First-principles data

Formula, Space group, Case, Theory, Substitution energy E_sub [eV]
monoclinic W2MoGe2Si4, "Cm, #8", "Al incorporated on the Si sublattice (Al_Si) (next to 2 Ge, 3 Mo, 3 Si and 2 W), 1 in 12", PET-OMat-S (machine-learned potential), 0.05
orthorhombic Nb-Ta-Al compound NbTaAl6, "Cmmm, #65", "Cu incorporated on the Al sublattice (Cu_Al) (site 2 of 3), 1 in 24", PET-OMat-S (machine-learned potential), 0.38
hexagonal Zr2AlN (zirconium aluminum nitride), "P6_3/mmc, #194", "Ga incorporated on the Al sublattice (Ga_Al), 1 in 8", SevenNet-0 (machine-learned potential), -0.17
rhombohedral CdZnSn2O6 (cadmium zinc tin oxide), "R3, #146", "Sb incorporated on the Sn sublattice (Sb_Sn) (site 1 of 2), 1 in 8", PBEsol, 1.20
monoclinic TiPt3SSe7, "Pm, #6", "Cl incorporated on the Se sublattice (Cl_Se) (site 2 of 7), 1 in 14", PBE+D3(BJ), 0.55
monoclinic GeSi2N4, "Cc, #9", "vanadium incorporated on the Si sublattice (site 1 of 2), 1 in 8", PBE, 1.40
monoclinic yttrium orthotantalate, "P2_1, #4", "N incorporated on the O sublattice (N_O) (next to 3 O, 2 Ta and 2 Y), 1 in 16", RPBE, 4.63
chalcopyrite CGSe, "I-42d, #122", "Hg incorporated on the Cu sublattice (Hg_Cu), 1 in 8", MACE-MPA-0 (machine-learned potential), 0.71